First-principles data

- Ni₆Al₅Pb [Cmmm]: DFT-r2SCAN E_form -0.4 eV per atom
- PdCu₄ [Immm]: AM05 (remark: doubtful: it includes the strain energy of another functional's geometry) E_form -0.1 eV per atom
- Fe₃MnPtNi₇ [Pmmm]: SevenNet-0 (machine-learned potential) E_form 0.0 eV per atom
- Ti₆SiC₂ [P6̄]: MS-B86bl E_form -0.5 eV per atom
- SrRu2Se6 [P-31m]: MACE-MPA-0 (machine-learned potential) E_form -0.5 eV per atom
- Li₃AuCl₄ [R3m]: WC (remark: doubtful: it includes the strain energy of another functional's geometry) E_form -1.3 eV per atom
- Sr₄Au₂O [P2₁/m]: DFT-PBEsol E_form -1.2 eV per atom
- Sc₆Al₂O [Fm3̄m]: DFT-HSE06 (remark: doubtful: it includes the strain energy of another functional's geometry) E_form -0.9 eV per atom